DFT results

According to HSE06 on r2SCAN geometries, an O atom (neighbours Zn at 1.97 Å (which has 5 O), Zn at 1.99 Å (5 O), Zn at 2.01 Å (5 O), In at 2.17 Å (5 O); 2.9 Å from the defect) at an O vacancy holding one H (charge 0; as H on metal; the missing O was bonded to 1 In, 1 Ga and 2 Zn; nearest metals Ga at 1.6 Å, In at 2.0 Å, Zn at 2.6 Å, Zn at 2.7 Å and Zn at 2.7 Å) in amorphous indium gallium zinc oxide with an atomic ratio of In:Ga:Zn = 5:1:6 (remark: a learned potential made the glass; it may ionize in a larger cell; this form is never the stable one in HSE06) has an atomic s spin population ρ_s in the PAW sphere of 0.006 electrons and a spin-up minus spin-down p occupancy of the atom's PAW sphere of 0.058 electrons.

According to r2SCAN + transition-state theory with a kT/h prefactor, a Si3≡Si• dangling bond near the SiO₂/Si(001) interface (0.7 Å into the Si from interface 2, total charge +1, reaction: Si-H → bare Si + H in a nearby bond) (remark: one path at one site in one model; the products have a lower arrangement; the same calculation in HSE06 missed its lab check) has a zero-point-corrected log10 of the reverse reaction rate in s⁻¹ at 125 °C of 10.1 and a zero-point-corrected log10 of the reverse reaction rate in s⁻¹ at 400 °C of 11.5.

At the rev-vdW-DF2 level, H diffusion along the coincidence interface of Rh(111) with two sheets of graphene (matched at 13:16 surface cells, rotated by 13.9°, graphene strained by -1.6% and -1.6%) (remark: the same calculation in r2SCAN missed its lab check; an idealized interface) shows a segregation energy from the energetically most favorable site in bulk rhodium (negative if exothermic) of -0.76 eV.

At the PBEsol on r2SCAN+rVV10 geometries level, an m-ZrO₂ (1̄11) slab in vacuum (P21/c, 6 cation layers) (1 Si_Zr in a bare 2×1 cell of 89 Å², dopants in the first subsurface cation layer) (remark: the same calculation in r2SCAN+rVV10 missed its lab check) shows a ΔE_seg of Si from the film centre (favourable if < 0) of -0.163 eV per Si.

At the DD-RSH-CAM level, interstitial Ta in Si2CN4 in Aea2 (remark: a lower state may be missing; spin-orbit coupling matters here, and is left out; less sure for a partly filled d or f shell; this method missed its lab check) shows a (2+/+) defect level above the top of the valence band of 2.66 eV and a (2+/+) defect level below the bottom of the conduction band of 4.80 eV.

According to HSE06 on r2SCAN+rVV10 geometries, Hf/C co-substituted B1-AlN (Hf on 2.08% of cation sites, C on 2.08% of anion sites) (0 GPa, Al₄₇HfCN₄₇ quasirandom supercell, single configuration) (remark: this method missed its lab check) has a computed energy band gap (counting any defect levels) of 4.8 eV.

According to r2SCAN meta-GGA, Sb replacing Ni (SbNi) in nickel monosilicide in Pnma, no. 62 (remark: not checked against measurements) has a heat of solution of antimony (references: bulk Sb and bulk Ni) of 5.19 eV.

At the r2SCAN ΔSCF on r2SCAN+rVV10 geometries level, a surface O atom (bonded to H and Ga, and to Ga of the adsorbate; 0.3 Å below the adsorbate-free surface's top heavy atom) beside the adsorbed product of the step O-GaEt2* + N2O → O-GaEt(OEt)* + N2 (earlier: GaEt3 binds at O-H and loses Et as C2H6) on hydroxyl-terminated beta-Ga₂O₃ (010) surface carrying 5.8 OH/nm² at terminal sites and 5.8 OH/nm² at bridging sites (adsorbed at a surface density of 0.73 × 10¹⁴ per cm²) (remark: its lab check passed, but had no case like this; the product may have lower forms) shows a BE(O 1s) relative to E_vac of the surface prior to adsorption (single-line experimental calibration) of 537.84 eV, an O 1s relative binding energy (substrate line set to zero) of 2.10 eV, an O 1s initial-state shift vs. the substrate line of 1.24 eV and a final-state component of the O 1s CLS (referenced to the substrate line) of 0.86 eV.